AlB3N2P2 (space group Pmm2, orthorhombic) was studied in DFT-LDA, where its electron effective mass m* equals 0.49 mₑ.
BrF3 (space group Cmc21, orthorhombic) (-0.5% biaxial strain in the (001) plane) was studied in vdW-DF-C09 (remark: doubtful: it relaxed to a cell whose proportions differ from the given one's by over 8%), where its electron effective mass m* equals 1.47 mₑ.